| formula | space group | method | remark | result |
|---|---|---|---|---|
| Al3InSb3As | R3m | DFT-PBE | - | theoretical band gap 0.5 eV |
| Ge1 Ni1 Pt1 Si1 | Pmc21, orthorhombic | MACE-MPA-0 (machine-learned potential) | without LO-TO splitting | highest optical phonon frequency at Γ 357 cm^-1 |